Simulation summary

Q: What does DFT (PBEsol) give for NiCoPt4 [P4/nmm] (m/n superlattice, m = 2, n = 2) (remark: doubtful)?
A: The E_MAE (easy axis > 0) is -0.138 meV/atom and the Ku is -1.622 MJ/m³.